Simulation summary

a-HfO$_2$ with a surface OH coverage of 6.7 per nm², reaction O-H* + HfCl4 → O-HfCl3* + HCl at a full inhibitor layer of 2,2,6,6-tetramethyl-3,5-heptanedione (enol) (bound by Hthd + OH* → C11H19O2* + H2O; 1.7 per nm²), less one molecule per cell,, 1.19 nm² surface unit cell, gas-phase pressure of 10 Pa by transition-state theory on ωB97M-V//r2SCAN+rVV10 (remark: not checked against measurements; an unconfirmed saddle; one patch of a glass that a learned potential made; with estimated vibrations) -> log₁₀ of the net reaction rate per surface site (s⁻¹) at 150 °C, side reactions ignored 1.9, log₁₀ of the net reaction rate per surface site (s⁻¹) at 250 °C, side reactions ignored 4.0, log₁₀ of the net reaction rate per surface site (s⁻¹) at 350 °C, side reactions ignored 4.1